## disordered RuO2 layer on Ru(0001), with 3.8 OH per nm² (a model of ruthenium's native oxide), reaction pyridine → C5H4N* + H* (by C-H scission), 1.57 nm² cell
RPBE//r2SCAN+rVV10 results
remark: not checked against measurements; its electronic state is in doubt; one patch of a glass that a learned potential made
reaction energy with the products still adsorbed, referenced to the separated reactants: 1.26 eV

## dissociation of BOC(CF3)(CHC(CF3)(O))* into hfac* and B* on Ir(111), hfac: hexafluoroacetylacetonate
r2SCAN+rVV10//rev-vdW-DF2 results
remark: not checked against measurements
reaction energy E_rxn, non-interacting separate adsorbates: 0.84 eV

## H–O bond breaking in OH* to yield H* and O* on Si-terminated PtSi(011) (crystal axes b < a < c)
r2SCAN+rVV10//rev-vdW-DF2 results
remark: not checked against measurements; the surface itself rearranges
reaction energy E_rxn, non-interacting separate adsorbates: 0.37 eV

## the reaction cyclo[CCHCHCHCHCH]* → CHCHCHCHCHC* on Al-terminated γ-TiAl(110)
optB88-vdW//rev-vdW-DF2 results
remark: not checked against measurements
reaction energy E_rxn, non-interacting separate adsorbates: -0.28 eV

## amorphous SiBCN with 8% H (modelled as Si28B24N54C8H10), reaction Si-N + NH3 → Si-NH2 + H-N of one molecule with one Si-N bond, lowest found in a search over such bonds
rev-vdW-DF2 on r2SCAN+rVV10 geometries results
remark: the same calculation in r2SCAN+rVV10 missed its lab check on reaction energies; the glass is a bond-switching model; this glass's gap and easiest reactions may be those of defects
overall reaction energy from the free gas molecule and guest-free glass to the product (negative if downhill): -1.41 eV

## PF2(ads) → PF(ads) + F(ads) on the Ru(0001) surface
r2SCAN+rVV10//rev-vdW-DF2 results
remark: not checked against measurements
reaction energy E_rxn, non-interacting separate adsorbates: -0.28 eV

## a-Al3O3N, reaction Al-O + H2O → Al-OH + H-O of one molecule with one Al-O bond, at one Al–O bond (1.74 Å) chosen for its low-lying transition state, where the attacked Al has 3 O and 1 N neighbors and the leaving O has 3 Al, at 117° and 126° to the bond
PBE0-D3(BJ) on r2SCAN+rVV10 geometries results
remark: the same calculation in r2SCAN+rVV10 missed its lab check on reaction energies; a learned potential made the glass; other bonds change too; the search is unsure in glasses with a metal; the attacked bond doesn't fully break
overall reaction energy from the free gas molecule and guest-free glass to the product (negative if downhill): 0.06 eV

## dissociation of adsorbed CH3OH into adsorbed CH2OH and H on the Al/Sc-terminated Al3Sc(111) surface
rev-vdW-DF2 results
remark: not checked against measurements
reaction energy E_rxn, non-interacting separate adsorbates: 0.14 eV

## fluorosilicate glass (SiOF) with 7% F (modelled as Si36F8O68), reaction Si-F + H2O → Si-OH + HF of one molecule with one Si-F bond, at one 1.58 Å bond picked as typical, with the attacked Si bonded to F at 1.58, O at 1.60, O at 1.60 and O at 1.63 Å, and the leaving F to 1 Si
PBE0-D3(BJ) on r2SCAN+rVV10 geometries results
remark: the same calculation in r2SCAN+rVV10 missed its lab check on reaction energies; the glass is a bond-switching model
energy change on reaction (starting from the free gas and the empty glass, by-product lost to the gas phase, negative if energetically favoured): 0.28 eV

## amorphous SiO2 surface with an OH density of 4.1 nm⁻², reaction [C6H4N3]* + Ru(tmm)(CO)3 → [C6H4N3]Ru(tmm)(CO)2* + CO (Ru(tmm)(CO)3 = tricarbonyl(trimethylenemethane)ruthenium) at a full inhibitor layer of benzotriazole (bound by benzotriazole + OH* → C6H4N3* + H2O; 2.1 per nm²), A = 1.45 nm² per cell
r2SCAN+rVV10 results
remark: not checked against measurements; one patch of a glass that a learned potential made; the separated products may be too high; the slab has a lower form
net reaction energy with reactants and products at infinite separation: 0.41 eV

## the reaction Al(CH3)F2* → Al(CH3)F* + F* on W(110)
RPBE//rev-vdW-DF2 results
remark: this method puts whole depositions too far uphill
reaction energy E_rxn, non-interacting separate adsorbates: 0.52 eV

## the reaction CCHCHCHCCHCH2CO* → CH2CHCCHCHCHC* + CO* on Rh(111)
RPBE//rev-vdW-DF2 results
remark: not checked against measurements
reaction energy E_rxn, non-interacting separate adsorbates: -1.04 eV

## CH2CC* → CHCC* + H* on the Al-terminated θ-CuAl2(001) surface
optB88-vdW//rev-vdW-DF2 results
remark: not checked against measurements; the surface itself rearranges
reaction energy E_rxn, non-interacting separate adsorbates: 0.54 eV

## amorphous Ta2O5 surface with an OH density of 4.7 nm⁻², reaction [C4H9S]* + MoCl5 → Cl* + [C4H9S]MoCl4 at a full inhibitor layer of butanethiol (bound by BuSH + OH* → C4H9S* + H2O; 3.1 per nm²), A = 1.27 nm² per cell
r2SCAN+rVV10 results
remark: not checked against measurements; in the adsorbed product the ligand only bridges to the surface; one patch of a glass that a learned potential made; other bonds change too; the slab has a lower form
reaction energy with the products still adsorbed, referenced to the separated reactants: -1.25 eV

## organosilicate glass (SiCOH) with one methyl group to each Si (modelled as Si22C22O33H66), reaction Si-CH3 + H2 → Si-H + CH4 of one molecule with one Si-CH3 bond, at one 1.85 Å bond picked as typical, with the attacked Si bonded to 3 O and 1 C, and the leaving C to 3 H and 1 Si at angles of 110°, 111° and 112° to the bond
rev-vdW-DF2 on r2SCAN+rVV10 geometries results
remark: the same calculation in r2SCAN+rVV10 missed its lab check on reaction energies; the glass is a bond-switching model
energy change on reaction (starting from the free gas and the empty glass, by-product lost to the gas phase, negative if energetically favoured): -0.04 eV

## reaction Al(N(CH3)2)2(CH3O)* → Al(N(CH3)2)(CH3O)* + N(CH3)2* on Al-terminated Al3Ta(110)
RPBE//rev-vdW-DF2 results
remark: this method puts whole depositions too far uphill
reaction energy E_rxn, non-interacting separate adsorbates: 0.27 eV

## amorphous Si3N4 with surface densities of 4.3 NH2 and 4.3 NH per nm², reaction [CHO2]* + Ru(tmm)(CO)3 → [CHO2]Ru(tmm)(CO)2* + CO (Ru(tmm)(CO)3 = tricarbonyl(trimethylenemethane)ruthenium) at a full inhibitor layer of HCOOH (bound by HCOOH + NH2* → CHO2* + NH3; 4.3 per nm²), A = 1.16 nm² per cell
r2SCAN+rVV10 results
remark: not checked against measurements; its edge-sharing tetrahedra may be unusually reactive; one patch of a glass that a learned potential made; the slab has a lower form
reaction energy with the products still adsorbed, referenced to the separated reactants: 0.68 eV
net reaction energy with reactants and products at infinite separation: 0.91 eV

## MoO2Br2* + Al* → MoO2Br* + AlBr* step on the (110) surface of Mo
rev-vdW-DF2 results
remark: this method puts whole depositions too far uphill
reaction energy E_rxn, non-interacting separate adsorbates: 0.34 eV

## elementary step AlH3(N(CH3)3)* → AlH3* + N(CH3)3* over the Al/Co-terminated CoAl(110) slab
optB88-vdW//rev-vdW-DF2 results
remark: this method puts whole depositions too far uphill
reaction energy E_rxn, non-interacting separate adsorbates: 0.28 eV

## the reaction Ta(CH3O)3(NH)* → Ta(CH3O)3N* + H* on N-terminated ε-TaN(10-11)
RPBE//rev-vdW-DF2 results
remark: this method puts whole depositions too far uphill
reaction energy E_rxn, non-interacting separate adsorbates: -0.96 eV

## amorphous HfO2 surface with an OH density of 6.7 nm⁻², reaction EtOH → OEt* + H* (by O-H scission; EtOH = ethanol), A = 1.19 nm² per cell
HSE06-D3(BJ)//r2SCAN+rVV10 results
remark: not checked against measurements; one patch of a glass that a learned potential made
reaction energy with the products still adsorbed, referenced to the separated reactants: -0.97 eV

## hydroxylated monoclinic ZrO2(-111), with 4.5 bridging OH per nm², reaction Zr(NMe2)4 → Zr(NMe2)3* + NMe2* (with further changes of bonds; Zr(NMe2)4 = tetrakis(dimethylamido)zirconium), 1.33 nm² cell
optB88-vdW//r2SCAN+rVV10 results
remark: not checked against measurements; other bonds change too
reaction energy with the products still adsorbed, referenced to the separated reactants: -4.00 eV

## amorphous hydrogenated silicon carbide (a-SiC:H) containing 42 at.% hydrogen (Si40C44H60 model), reaction Si-H + HCl → Si-Cl + H2 of one molecule with one Si-H bond, one bond (1.48 Å) selected as representative, nearest neighbors of the attacked Si: H 1.48 Å, C 1.85 Å, C 1.87 Å, C 1.89 Å, leaving H bonded to 1 Si
PBE0-D3(BJ) on r2SCAN+rVV10 geometries results
remark: the same calculation in r2SCAN+rVV10 missed its lab check on reaction energies; the glass is a bond-switching model
energy change on reaction (starting from the free gas and the empty glass, by-product lost to the gas phase, negative if energetically favoured): -0.54 eV

## H-terminated Si(111) (one H per surface Si atom), etch step (*Si)GeI3 → *SiI + GeI2(g) (GeI2 leaving), simulation cell of 1.15 nm²
HSE06-D3(BJ)//r2SCAN+rVV10 with a ωB97M-V cluster correction results
remark: r2SCAN+rVV10 missed its lab check on desorption
ΔEr (final state: separated products): 0.83 eV

## model of the native oxide film on cobalt, wurtzite CoO(0001) with bridging OH at a surface density of 5.7 nm⁻², reaction O-H* + hexyne → O-(hexyne·H)* (hexyne = 3-hexyne), A = 1.40 nm² per cell
optB88-vdW//r2SCAN+rVV10 results
remark: not checked against measurements; this method nearly closes the oxide's gap
reaction energy to the adsorbed products relative to the separated reactants (annealed surface): -1.93 eV

## Br atom transfer from adsorbed SiBrCl3 to the Si-terminated Mo5Si3(110) surface, leaving SiCl3*
r2SCAN+rVV10//rev-vdW-DF2 results
remark: not checked against measurements
reaction energy E_rxn, non-interacting separate adsorbates: -1.76 eV

## breakdown of Al(CH2CHCH2)Cl2 already adsorbed on Al/Rh-terminated RhAl(110) into AlCl2* and CH2CHCH2*
r2SCAN+rVV10//rev-vdW-DF2 results
remark: this method puts whole depositions too far uphill
reaction energy E_rxn, non-interacting separate adsorbates: -0.30 eV

## AlN(0001), with NH2 on three in four of the top Al atoms and NH3 on the rest, reaction N-H* + MoO2(acac)2 → N-MoO2(acac)* + Hacac (MoO2(acac)2 = bis(acetylacetonato)dioxomolybdenum), 1.00 nm² cell
HSE06-D3(BJ)//r2SCAN+rVV10 results
remark: not checked against measurements; other bonds change too; the polar slab has an unscreened field
net reaction energy with reactants and products at infinite separation: -0.27 eV

## the reaction Ti(NH2)(HI)I2* → Ti(NH2)I2* + HI* on N/Ti-terminated TiN(100)
r2SCAN+rVV10//rev-vdW-DF2 results
remark: this method puts whole depositions too far uphill; a bond is so stretched that an adsorbate may be little more than its pieces
reaction energy E_rxn, non-interacting separate adsorbates: 0.18 eV

## decomposition of CH3NH2* to CH3NH* and H* on the Sc/Si-terminated (010) surface of ScSi indexed with c < a < b
r2SCAN+rVV10//rev-vdW-DF2 results
remark: not checked against measurements; the program warned about an electronic state
reaction energy E_rxn, non-interacting separate adsorbates: -0.61 eV

## stepped 4H-SiC(0001) surface with bilayer steps, H-terminated except at the reaction site, reaction SiHCl(g) → SiHCl* (addition to dangling bonds; the Si atom bridges the two sites) at two neighbouring atoms of a step's edge (bare C and bare C), A = 2.62 nm² per surface cell
rev-vdW-DF2//r2SCAN+rVV10 results
remark: not checked against measurements
reaction energy from separated reactants to product: -3.50 eV

## Si0.5Ge0.5(100)-(2×1), with one F on each dimer atom, etch step (*Ge)(*GeF)(*Si)SiF → the surface without it + SiF2(g) (SiF2 leaving, with its neighbour's F), reactant-state bonds at one Si centre: r(Si–F) = 1.59 Å, r(Si–Si) = 2.36 Å, r(Si–Ge) = 2.39/2.47 Å, cell area = 1.22 nm²
r2SCAN+rVV10 results
remark: not checked against measurements; one random arrangement of the alloy
E_rxn to the separated products, best site found: 3.27 eV